We ran DFT-r2SCAN on the (101) face of Ta-W-Mo compound TaW4Mo5 (P4/mmm) (12.4-Å-thick slab) and found that its surface energy σ is 3.77 J/m2. When the (100) face of molybdenum diarsenide (Cmc2_1) (9.7-Å-thick slab) is calculated with r2SCAN+SOC (remark: doubtful: it includes the strain energy of another functional's geometry), the surface energy σ is 1.89 J/m2. We ran DFT-HSE06 on the (0001) face of Pt-Au compound Pt7Au2 (P-31m) (13.7-Å-thick slab) (remark: doubtful: it includes the strain energy of another functional's geometry) and found that its surface energy σ is 1.49 J/m2. We ran N12-SX on the (110) face of Zn2SeTe (I-42d) (6.2-Å-thick slab) (remark: doubtful: it includes the strain energy of another functional's geometry) and found that its surface energy σ is 0.31 J/m2. When the (11-20) face of Zr-Ni-Au-Al compound ZrNiAuAl (P-3m1) (10.6-Å-thick slab) is calculated with DFT-r2SCAN, the surface energy σ is 1.81 J/m2. When the (001) surface of Pd6NiIn5 (Immm) (6.5 Å film) is calculated with DFT-PBEsol, the surface energy σ is 0.94 J/m2. When the (010) face of magnesium cadmium sulfide (MgCdS2) (Pmc2_1) (7.0-Å-thick slab) is calculated with DFT-PBEsol, the surface energy σ is 0.41 J/m2. When the (110) face of tungsten arsenide (W5As4) (I4/m) (6.8-Å-thick slab) is calculated with DFT-HSE06 (remark: doubtful: it includes the strain energy of another functional's geometry), the surface energy σ is 1.29 J/m2.